Compound & Symmetry & Case & Theory & Remark & Result \\
\hline
β-Si$_3$N$_4$(0001) with 6.0 OH/nm² and 6.0 NH/nm² & - & tetrakis(tert-butoxo)hafnium adsorbed, supercell area 1.50 nm², p$_{gas}$ = 10 Pa & transition-state theory on rev-vdW-DF2//r²SCAN+rVV10 & not checked against measurements; the slab has a lower form & base-10 logarithm of the equilibrium fractional coverage of the intact adsorbate at 250 °C, without reactions -10.1 \\
amorphous indium gallium zinc oxide with an atomic ratio of In:Ga:Zn = 3:2:1 & - & Zn atom (bonded to 4 O; 2.64 Å from the defect) at interstitial H (charge +1; as a hydroxyl; nearest metals Ga at 2.4 Å, In at 2.6 Å, Zn at 2.6 Å, Ga at 2.8 Å and In at 3.1 Å) & LAK on r²SCAN geometries & such values missed their lab check; a learned potential made the glass & QCC C_Q for Zn-67 21.0 MHz \\
o-HfO$_2$ (Pca2₁, polar) & - & biaxial strain -1% in the (111) film plane, domain-wall-free switching along the path that swaps polar and spacer layers & r2SCAN & not checked against measurements & spontaneous polarisation along c, taken as half the switched charge 54.2 μC/cm2 \\
O-site F dopant in a-Ga$_2$O$_3$ & - & O site originally coordinated by four Ga atoms at 1.86, 1.94, 2.05 and 2.08 Å & HSE06 & a learned potential made the glass; not checked against measurements; one site in one model; a lower form of another sort isn't counted & ΔE$_{rxn}$ of O vacancy filling (½F$_2$ reference, charge 0 → +1, E$_F$ = E$_C$, negative when favored) -3.21 eV; ΔE$_{rxn}$ of O vacancy filling (½F$_2$ reference, charge +2 → +1, E$_F$ = E$_C$, negative when favored) -4.43 eV \\
isolated neutral Zn–Hg atom pair & - & lowest electronic state found, relative to the separated-atom limit & scalar-relativistic r²SCAN & not checked against measurements & interatomic potential at 1.4 Å 34.47 eV; interatomic potential at 1.5 Å 22.41 eV; interatomic potential at 1.6 Å 14.59 eV; interatomic potential at 1.8 Å 6.167 eV; interatomic potential at 2 Å 2.556 eV; interatomic potential at 2.2 Å 1.004 eV \\
dissociation of adsorbed OSiO into SiO* and O* on Al-terminated Al$_3$Ta(110) & - & - & RPBE//rev-vdW-DF2 & not checked against measurements & reaction energy at infinite separation of the adsorbed species 0.84 eV \\
amorphous In$_2$O$_3$ & - & O atom (bonded to 4 In at 2.13 to 2.35 Å) (the higher in coupling of 2 such), quenched structure 1, no defects & LAK on r²SCAN geometries & such values missed their lab check; a learned potential made the glass; the sign means little, as η is near 1 & ¹⁷O C_Q 2.79 MHz \\
low-density amorphous InGaZnO$_4$ (4.75 g/cm³) & - & O atom (bonded to 2 Ga and 1 Zn at 1.83 to 1.91 Å), quenched structure 7, no defects & LAK on r²SCAN geometries & such values missed their lab check; a learned potential made the glass & ¹⁷O C_Q 4.35 MHz \\
gas-phase ion-pair formation e⁻ + Ga(NEt2)3 → Ga(NEt2)2⁻ + NEt2⁺ (rearranged) + e⁻ & - & - & ωB97M-V//ωB97X-D3(BJ) & not checked against measurements & 0 K thermochemical threshold energy 6.63 eV \\
quartz (SiO$_2$) & P3$_2$21 & complex formed by the O self-interstitial and a P-for-Si substitution, charge 0, spin 1/2, about C2 symmetry, nucleus: Si with 4 O at 1.61 Å, 3.39 Å from the atom with the most spin & PBEsol on HSE06 geometries & the isotropic part lacks core polarization & ²⁹Si isotropic hyperfine coupling constant 0.02 MHz; silicon-29 dipolar hyperfine coupling constant (A∥ − A$_{iso}$)/2 -0.30 MHz \\
amorphous indium gallium zinc oxide with an atomic ratio of In:Ga:Zn = 1:3:6 & - & O atom (neighbours Zn at 1.92 Å (which has 3 O), Ga at 1.95 Å (3 O), Zn at 2.03 Å (4 O), In at 2.33 Å (6 O); 2.22 Å from the defect) at an O vacancy holding one H (charge -1; as H on metal; the missing O was bonded to 2 In, 1 Ga and 1 Zn; nearest metals In at 2.0 Å, Zn at 2.0 Å, Ga at 2.5 Å, In at 2.6 Å and Zn at 3.1 Å) & r2SCAN & such values missed their lab check; a learned potential made the glass; the structure isn't a minimum in HSE06; metals trap two of the electrons, and in HSE06 such forms are almost never as stable as charge +1; includes a lasting rearrangement of the glass & ¹⁷O C_Q -1.09 MHz; asymmetry η$_Q$ of the quadrupole coupling tensor 0.62 \\
NO adsorbed on Al/Ni-terminated NiAl(110) & - & 0.94 nm² surface supercell & RPBE//rev-vdW-DF2 & not checked against measurements & mean adsorption energy per adsorbate at 1.1 per nm² (negative values mean binding) -1.06 eV; mean adsorption energy per adsorbate at 2.1 per nm² (negative values mean binding) -1.00 eV; mean adsorption energy per adsorbate at 4.3 per nm² (negative values mean binding) -0.87 eV; mean adsorption energy per adsorbate at 5.3 per nm² (negative values mean binding) -0.84 eV; mean adsorption energy per adsorbate at 13.8 per nm² (negative values mean binding) -0.65 eV; mean adsorption energy per adsorbate at 14.9 per nm² (negative values mean binding) -0.56 eV \\
bare Ru(0001) & - & reaction Ru(cymene)(chd) → C16H21Ru* + H* (by C-H scission; Ru(cymene)(chd) = (1,3-cyclohexadiene)(p-cymene)ruthenium) at a full inhibitor layer of acetic acid (bound by AcOH → C2H3O2* + ½ H2; 7.6 per nm²), less one molecule per cell,, 1.57 nm² cell, gas at 10 Pa & transition-state theory on optB88-vdW//r²SCAN+rVV10 & not checked against measurements; with estimated vibrations & Arrhenius activation energy at 250 °C, relative to the adsorbed state 1.56 eV; log10 k$_{fwd}$ (k$_{fwd}$ in s⁻¹, adsorbed reactant) at 250 °C -2.8; log10 k$_r$ (reverse reaction, k$_r$ in s⁻¹) at 250 °C 10.7; log10 of the reactive sticking probability at 250 °C -15.8 \\
tetragonal LuPt$_2$Si$_2$ & I4/mmm & after r2SCAN structural relaxation & PBEsol + Boltzmann transport with a constant mean free path & not checked against measurements & relative resistivity change in a transverse magnetic field (orbital effect, averaged over three axes, B times mean free path of 100 T nm) 0.81 %; relative resistivity change in a transverse magnetic field (orbital effect, averaged over three axes, B times mean free path of 1000 T nm) 31 %; longitudinal orbital magnetoresistance Δρ/ρ at Bℓ = 100 T nm, averaged over three axes 0.31 %; longitudinal orbital magnetoresistance Δρ/ρ at Bℓ = 1000 T nm, averaged over three axes 11 % \\
Al-substituted wurtzite Zn$_{0.67}$Mg$_{0.33}$O (cation-site fraction 8.33%) with compensating cation vacancies (cation-site fraction 4.17%) & - & σ = 0, single SQS configuration, Zn$_{26}$Mg$_{16}$Al$_4$O$_{48}$ & r²SCAN+rVV10 & - & average effective coordination number of Zn 3.9; mean bond distance of Zn to its bonded neighbours 1.966 Å; average effective coordination number of Mg 3.9; mean bond distance of Mg to its bonded neighbours 1.961 Å; average effective coordination number of Al 4.0; mean bond distance of Al to its bonded neighbours 1.788 Å \\
2H-AlN & - & complex formed by an Al vacancy and an Y-for-Al substitution, net magnetization 3 μB (q = 0), 2 μB (q = -1) & HSE06 & the spin is unsure & configuration coordinate displacement ΔQ for the 0/-1 transition 1.32 amu^½ Å; maximum atomic displacement between charge states 0 and -1 0.15 Å \\
F_i in a-In-Ga-Zn-O (In:Ga:Zn = 2:1:2) & - & at a site where it rests at charge -1 as a fluoride ion, with F bonded to Ga at 2.09 Å, Zn at 2.10 Å, In at 2.35 Å, Fermi level at the conduction band minimum, against ½F2 & HSE06 (relaxed in HSE06) & a learned potential made the glass; not checked against measurements; one site in one model; the glass itself moved as HSE06 relaxed it & formation energy of the defect in the -1 charge state -2.70 eV \\
the reaction CH2CHCHCH2* + O* → CH2CHCCH2* + OH* on Rh(111) & - & - & RPBE//rev-vdW-DF2 & - & activation barrier from reactants adsorbed at infinite separation 1.58 eV \\
h-BN-like Al$_{0.75}$Sc$_{0.25}$N with 18.8% Si and 6.25% compensating vacancies on the cation sublattice, constrained to be planar & - & σ = 0, single SQS configuration, Al$_{24}$Sc$_{12}$Si$_9$N$_{48}$ & r²SCAN+rVV10 & the same calculation in HSE06 missed its lab check & calculated band gap (counting any defect levels) 2.27 eV \\
tetragonal Nb$_5$Si$_3$ & I4/mcm & after r2SCAN structural relaxation & r2SCAN & - & ⟨v$_F$⟩ 4.99 ×10⁵ m/s \\
the reaction MoH* + H* → Mo* + H2* on Si-terminated tetragonal MoSi2(112) & - & - & rev-vdW-DF2 & this method missed its lab check; probably too high; only an estimate, as no saddle converged & activation barrier from reactants adsorbed at infinite separation 0.90 eV \\
gaseous Ge(OMe) & - & name: methoxogermanium & r²SCAN-D4//ωB97X-D3(BJ) & not checked against measurements & ionisation energy (vertical) 7.01 eV; adiabatic ionization energy 6.56 eV; vertical first electron affinity 0.65 eV; adiabatic electron affinity 0.82 eV; E(neutral) − E(anion) at the anion's equilibrium geometry 0.96 eV \\
C at the Σ3 (112)[1-10] symmetric tilt grain boundary in bcc Mo & - & one solute atom per 0.73 nm² & r2SCAN & only its sign was checked against measurements & effect of solute on work of separation, per solute atom, Rice-Wang (positive = cohesion-enhancing, negative = embrittling), ground-state solute site on either fracture surface -0.26 eV; areal change in separation energy caused by the solute, for the most favorable site on either fracture surface -0.06 J/m² \\
Hf$_{0.5}$Zr$_{0.5}$O$_2$ in the tetragonal P42/nmc phase with 3.12% lutetium and 3.12% tantalum substitution on the cation sublattice & - & σ = 0, single SQS configuration, Hf$_{15}$Zr$_{15}$LuTaO$_{64}$ & r²SCAN+rVV10 & - & volume per cation 33.32 Å^3 \\